Task: estimate the PBEsol (partly with r2SCAN force constants) + T-matrix and Boltzmann transport result for Cu on B's site in zinc-blende BP in F-43m (charge -2, no free-carrier scattering, 1e20 defects/cm³) (remark: the same calculation in r2SCAN missed its lab check on dopants that give free carriers; from a small supercell, whose images affect the defect strongly).
Answer: κ_lat(200 K) 251 W/m-K, κ_lat(400 K) 121 W/m-K and κ_lat(600 K) 86.6 W/m-K

Q: What does r2SCAN+rVV10//rev-vdW-DF2 give for O₂(ads) → 2 O(ads) on Ir(211) with 9.1 preadsorbed O atoms per nm² (1.09 nm² cell) (remark: the same calculation in rev-vdW-DF2 missed its lab check on clean surfaces' barriers; the layer has a lower arrangement that the search missed; the layer rearranges into a higher form than its reference, and a lower one may exist; the search may have missed a lower arrangement of the layer)?
A: The TS energy shift, covered minus clean surface, gas-referenced is 1.61 eV.

Q: What does optB86b-vdW on r2SCAN geometries give for Pd incorporated on the Ta sublattice (Pd_Ta) in hexagonal tantalum(III) nitride in P6̄m2, #187 (remark: not checked against measurements)?
A: The heat of solution of palladium (references: bulk Pd and bulk Ta) is 3.93 eV.

Q: What does r2SCAN+rVV10 give for layered hexagonal AlN co-doped with 8.33 cat% Zn and 8.33 cat% Hf, held flat (clamped to the wurtzite phase's (0001) plane at +1% biaxial strain, one quasi-random Al40Zn4Hf4N48 cell)?
A: The volume per cation is 19.73 Å³, the ratio of lattice constants c/a is 1.399 and the half the trace of the in-plane stress tensor (tensile positive) is -22.1 GPa.